Computed values

crystal; space group; system; method; remark; result
tantalum molybdenum telluride TaMoTe₄; Amm2; -; HSE; -; DOS within ~0.2 eV of E_F 0.361 states/eV per atom
barium aluminum tin oxide BaAl₂SnO₆; P4/mmm; -; r²SCAN; -; DOS within ~0.2 eV of E_F 0.133 states/eV per atom
intermetallic Co₂Al₃; I4/mmm; P = 1.5 GPa; GGA-PBEsol; -; "DOS within ~0.2 eV of E_F 0.461 states/eV per atom; spin polarisation of the electronic states near the Fermi level -1.00 %; maximum spin magnetic moment on a single atom 0.534 Bohr magnetons; magnetocrystalline anisotropy energy (positive for an easy axis) 0.009 meV/atom; E_MCA/V (easy axis positive) 0.124 MJ/m³; orbital moment m_orb of the most strongly magnetic element 0.024 Bohr magnetons"
Ba2CoPO6; Fm-3m; -; PBEsol+SOC; -; "DOS within ~0.2 eV of E_F 0.427 states/eV per atom; maximum spin magnetic moment on a single atom 2.749 Bohr magnetons; largest absolute orbital contribution to an atom's magnetic moment 0.149 Bohr magnetons"
ordered W₀.₆Mo₀.₄Ru; P4/mmm; -; OFR2; -; DOS within ~0.2 eV of E_F 0.999 states/eV per atom
intermetallic La₂Pd₂In; P4/mbm; -; AM05; doubtful; DOS within ~0.2 eV of E_F 0.573 states/eV per atom
intermetallic Ta₅Mn₄Ni; P4/mmm; -; optB86b-vdW; -; DOS within ~0.2 eV of E_F 0.620 states/eV per atom
V₂CSb; P6₃/mmc; +1.5% (0001) biaxial strain; LDA; -; DOS within ~0.2 eV of E_F 1.012 states/eV per atom